Simulation summary

Crystal, Case, Functional, Remark, Result
elementary step Ti(CH3)Cl3(ads) + SiI3(ads) → Ti(CH3)Cl2(ads) + SiClI3(ads) on Si-terminated C49 TiSi2(021) (a < c < b axis setting), -, rev-vdW-DF2, "this method puts whole depositions too far uphill; an adsorbed state has a lower form, perhaps behind a barrier; the surface itself rearranges; an adsorbate has partly split", "surface reaction energy ΔE, each adsorbate in its own cell 0.24 eV"
borosilicate glass with an atomic ratio B:Si = 4:15 (modeled as Si30B8O72), "one CO2 molecule, guest in the most stable position of one cell, its centre 2.85 Å from the nearest atom of the empty glass, nearest guest–host pair C–O at 2.86 Å", r²SCAN on r²SCAN+rVV10 geometries, not checked against measurements; the glass is a bond-switching model, "gas insertion energy E_ins (w.r.t. the free gas, negative for binding) -0.19 eV"
single Rh_Mo defect on a site 4.0 Å under the stepped (321) surface of Mo, -, r²SCAN+rVV10 on rescaled rev-vdW-DF2 geometries, the same calculation in rev-vdW-DF2 missed its lab check on pure metals, E_f(Rh_Mo) with respect to solid Rh and Mo 0.53 eV
4H-silicon carbide, "Mg on the Si site paired with Mg on the Si site, hexagonal and quasi-cubic Si sites, net spin 5 μB at charge +1 and 4 μB at charge 0, metastable configuration at charge 0", r²SCAN, "the spin is unsure; one charge would lose its carrier to a band; such barriers missed their lab check, and real ones can be far lower", "ΔEb for hole capture, q = 0 (classical, from potential energy curves along the configuration coordinate) 0.04 eV; hole capture barrier from Marcus theory (initial charge state 0) 0.04 eV"
reaction Cu(hfac)2* + H* → Cu(hfac)* + Hhfac* on Al-terminated θ-CuAl2(001) precovered with 10.9 H per nm², "1.83 nm² cell, Hhfac: hexafluoroacetylacetone (enol), hfac: hexafluoroacetylacetonate", harmonic transition-state theory on r²SCAN+rVV10//rev-vdW-DF2, "the same calculation in rev-vdW-DF2 missed its lab check on clean surfaces' barriers; the surface itself rearranges; the layer rearranges into a higher form than its reference, and a lower one may exist; it may split as it lands; only an estimate, as no saddle converged; may be too fast, as any rise to the separated fragments isn't counted", "log10 of the site-normalized forward rate constant in s⁻¹ at unit coverages, 200 °C 6.8; log10 of the site-normalized forward rate constant in s⁻¹ at unit coverages, 300 °C 7.9; log10 of the site-normalized forward rate constant in s⁻¹ at unit coverages, 400 °C 8.6"
Zn substituting for Al at the Σ3 (112)[1-10] symmetric tilt grain boundary in RhAl with the CsCl structure, "solute on the Al site 1.3 Å away from the interface plane, boundary area of 0.87 nm² per solute atom", r²SCAN, not checked against measurements, E_seg vs. substitutional solute in bulk RhAl (E_seg < 0: segregation favored) -0.01 eV
"O interstitial (O_i) near the interface, o-Hf0.5Zr0.5O2(100) on a-SiO2", "4.4 Å into the amorphous SiO2 from interface 1, bonded to 2 Si at charge 0, bonded to 2 Si at charge -2, Fermi level at the VBM of orthorhombic Hf0.5Zr0.5O2, against O2 molecules", HSE06, one site in one model; the defect moves or rebonds away from this site; not converged with the cell's size; its depth differs with its charge; not checked against measurements, formation energy of the -2 charge state 8.70 eV
In-Zn-O in the amorphous phase (In:Zn at. ratio 2:1), "In atom (bonded to 5 O; to 6 O without the defect; 2.83 Å from the defect) at an O vacancy (charge 0; the missing O was bonded to 4 In; nearest metals In at 1.4 Å, In at 2.0 Å, In at 2.4 Å, In at 2.8 Å and Zn at 3.7 Å)", r²SCAN, not checked against measurements; a learned potential made the glass; with the core hole its sign may differ, initial-state ΔBE(In 1s) vs. the In mean in the defect-free film -0.01 eV; defect-induced initial-state shift in the In 1s binding energy of the same atom -0.03 eV
Sb adatom on a freestanding 1T-phase ZrS2 monolayer, -, HSE06, such values missed their lab check, (2+/1+) defect level above the top of the valence band 0.96 eV; (2+/1+) defect level below the bottom of the conduction band 1.09 eV; CTL (+2/+1) w.r.t. vacuum -6.15 eV; (1+/0) defect level above the top of the valence band 1.59 eV; (1+/0) defect level below the bottom of the conduction band 0.47 eV; CTL (+1/0) w.r.t. vacuum -5.52 eV
amorphous Ga-Zn oxide (Ga:Zn = 1:2), "Ga atom (with a share of the trapped electrons; neighbours O at 1.88, 1.88 and 1.96 Å; nearest metal Zn at 2.37 Å; 1.71 Å from the defect) at an O vacancy (charge 0; the missing O was bonded to 1 Ga and 3 Zn; nearest metals Zn at 1.4 Å, Ga at 1.7 Å, Zn at 2.5 Å, Zn at 2.7 Å and Zn at 2.8 Å)", r²SCAN, "such values missed their lab check; a learned potential made the glass; the sign means little, as η is near 1", ⁷¹Ga C_Q -18.8 MHz; asymmetry parameter η of the electric field gradient tensor 0.97
substitutional gallium on an nickel site in a-Ni50Zr50, site average, PBEsol on r²SCAN geometries, not checked against measurements; a learned potential made the glass; only 2 sites gave a value, "formation energy of the substitutional atom, bulk Ga and Ni references 0.02 eV"
homogeneous gas reaction in which WBr5 and SiH(CH3)3 swap ligands to yield WHBr4 and SiBr(CH3)3, -, ωB97X-D3(BJ), -, length of the newly formed W–H bond in the first product 1.67 Å; BO_Mayer(W–H) of the new bond in product 1 0.91; W Hirshfeld charge (first product) 0.38 e; newly formed Si–Br bond distance in product 2 2.24 Å; Mayer bond order (MBO) of the newly formed Si–Br bond in the second product 1.06; partial atomic charge of silicon in the second product (Hirshfeld method) 0.37 e